Calculated properties

formula, case, method, remark, outward kinetic energy left to the S once it has escaped (estimated after a recoil of 6.535 eV) [eV], outward kinetic energy left to the S once it has escaped (estimated after a recoil of 8.745 eV) [eV]
MoS2 monolayer, "recoil ejection of S from the surface, topmost S, bonded to 3 Mo atoms of the slab, initial velocity along the outward normal, 1.40 nm² supercell, T = 0 K", r²SCAN molecular dynamics, not checked against measurements, 0.20, 2.52